DD-PBE0 on HSE06 geometries gives a S atom occupying a N lattice site adjacent to a N monovacancy (S_N–V_N) in wurtzite AlN (charge -1, spin 1/2, about C1 symmetry, nucleus: S with 4 Al at 2.21 to 2.33 Å, part of the defect, 3.46 Å from the atom with the most spin) (remark: the isotropic part lacks core polarization) an isotropic hyperfine parameter a for ³³S of 2.75 MHz and a dipolar part T of the ³³S hyperfine tensor (A∥ = A_iso + 2T) of 0.15 MHz.